Simulation summary

Fe4TiZn [F-43m, no. 216], biaxially strained by +1.6% in the (110) plane | PBEsol+DMFT | maximum PM-phase persistent d-shell moment 0.993 Bohr magnetons | maximum instantaneous local moment of a d shell 1.990 Bohr magnetons | quasiparticle mass renormalization 2.406
O8Sr6Ta [Fm-3m, no. 225] | SevenNet-l3i5 (machine-learned potential) | bulk elastic modulus 73 GPa
In4Ir2Mn [R-3m, no. 166] | BEEF-vdW (remark: not the ground state) | density of states within about 0.2 eV of the Fermi energy 0.393 states/eV per atom | DOS spin polarization near E_F -29.38 % | maximum atom-resolved spin moment 3.624 Bohr magnetons
zinc telluride (ZnTe) [P6422, no. 181], pressure: 4 GPa | HSE06 | unit-cell edge length a 4.211 angstrom | unit-cell parameter c 9.552 angstrom | ρ 6.554 g/cc | ⟨d_NN⟩ 2.640 angstrom | shortest Zn–neighbor distance in the first coordination shell 2.640 angstrom | longest Zn–neighbour distance in the first coordination sphere 2.640 angstrom; vs expt.: ZnTe (zincblende, F-43m) at ambient pressure: density = 5.72 g/cm³ (300 K)
B5InN3P3 [Cm, no. 8] | PBEsol | density of states within about 0.4 eV of the Fermi energy 0.075 states/eV per atom
FeH6Tl [R-3, no. 148] | MS0 (remark: not the ground state) | volume per atom 9.6 Å^3/atom
HgPb5S4Se2 [P-6m2, no. 187] | HSE06 | theoretical lowest direct bandgap 1.750 eV
K4HgP2 [R-3m] | r2SCAN | theoretical bandgap 1.29 eV
GeNaP [R3m, no. 160] | TPSS | hole effective mass (harmonic mean over directions) 0.437 m₀
ScRhSi [Pnma] | r2SCAN | unit-cell edge length a 6.507 angstrom | unit-cell parameter b 4.060 angstrom | unit-cell parameter c 7.225 angstrom | ρ 6.124 g/cc | ⟨d_NN⟩ 2.554 angstrom
Ba3Mg3In2Ga [P-62m], +1% biaxial strain in the (11-20) plane | HSE03 | theoretical bandgap 0.00 eV
Co4Ir4Nb3Rh [P2/m, no. 10] | PBEsol | volume per atom 13.3 Å^3/atom
C18H4Cl4As4S4 [P-1, no. 2], pressure: 2 GPa | rVV10 | lowest Γ-point phonon frequency excluding acoustic modes (imaginary reported as negative) 45.05 cm-1
AgAuGeTe4Zn [I-4, no. 82] | PET-OMAD-S (machine-learned potential) | single-crystal elastic constant C44 21.25 GPa | ν_H 0.365 | longitudinal acoustic velocity (polycrystalline average) 3.243 km s⁻¹ | transverse acoustic velocity v_T in polycrystalline form 1.493 km s⁻¹ | θ_D from elastic constants 161.6 K
double perovskite Ba2MgMoO6 | PBEsol | ΔE_f -2.71 eV/atom
AlCuF6 [R-3, no. 148] | WC | magnetic moment per atom 0.25 μB/atom
AlC2Cr2Zr [P63/mmc, no. 194] | r2SCAN | magnetic moment per atom 0.65 μB/atom
CuPt [C2, no. 5], biaxially strained by -3.6% in the (100) plane | r2SCAN | volume per atom 13.1 Å^3/atom
TiMoReS6 [P3m1] | LDA | magnetic moment per atom 0.00 μB/atom
Co7W [Fm-3m, no. 225], biaxially strained by +2% in the (001) plane | LDA | magnetic moment per atom 0.86 μB/atom
Hg2Se7Zn5 [R3m, no. 160] | PET-OMat-S (machine-learned potential) | ΔE_f -0.54 eV/atom
AgNbSi2 [P4/nmm, no. 129] | HSE06 | theoretical bandgap 0.00 eV
Cu5SiSn [P4/mmm, no. 123] | r2SCAN | ΔE_f 0.03 eV/atom
CaS2Sn [P4/nmm, no. 129], relaxed from the Pmn2_1 phase | HSE06 | ΔE_f -1.30 eV/atom